{"formula": "tetragonal LiBH4", "sg": "No. 82", "xc": "PBE, static, by perturbation theory", "static powder SHG coefficient [pm/V]": 0.34, "maximum static SHG coefficient for parallel polarizations [pm/V]": 0.47}